Computed values

ωB97M-V/SMD//B3LYP-D4 with no outer waters and a literature proton hydration energy gives the reduction [Cu(C6H8N3O2)(H2O)4]⁺ + e⁻ = [Cu(C6H8N3O2)(H2O)] + 3 H2O in aqueous solution (ligand, in any protonation state: L-histidinate) (remark: this method missed its lab check; the method's mean absolute error on like measurements is 0.49 V) a standard reduction potential vs SHE of 0.32 V. ωB97M-V/SMD//B3LYP-D4 with no outer waters and a literature proton hydration energy predicts that the [TiF5(H2O)]⁻/[TiF5(H2O)]²⁻ redox couple in water (remark: this method missed its lab check; the method's mean absolute error on like measurements is 0.49 V) has a standard reduction potential vs SHE of -0.91 V. ωB97M-V/SMD//B3LYP-D4 with 12 explicit outer waters predicts that the electrode reaction [Cu(C2H4NO2)2(H2O)2] + e⁻ = [Cu(C2H4NO2)2]⁻ + 2 H2O in aqueous solution (ligand, in any protonation state: glycinate) (remark: the method's mean absolute error on like measurements is 0.19 V) has a standard reduction potential vs SHE of -0.34 V. PBE0-D3(BJ)/SMD//B3LYP-D4 with no outer waters gives the coupled transfer of 2 e⁻ and 2 H⁺ to the [GeCl3(OH)2]⁻ anion in water to form [GeCl3]⁻ plus 2 H2O (remark: the same calculation in ωB97M-V/SMD missed its lab check; the method's mean absolute error on like measurements is 0.38 V) a standard reduction potential vs SHE of 0.15 V. ωB97M-V/SMD//B3LYP-D4 with 12 explicit outer waters predicts that the aqueous half-reaction [TiOCl(H2O)4]⁺ + e⁻ ⇌ [TiCl(OH)2(H2O)3] (remark: the method's mean absolute error on like measurements is 0.19 V) has a standard reduction potential vs SHE of -0.26 V. ωB97M-V/SMD//B3LYP-D4 with no outer waters and a literature proton hydration energy predicts that the aqueous half-reaction [VOF(OH)2] + H2O + e⁻ ⇌ [VOF(OH)2(H2O)]⁻ (remark: this method missed its lab check; the method's mean absolute error on like measurements is 0.49 V) has a standard reduction potential vs SHE of 0.56 V.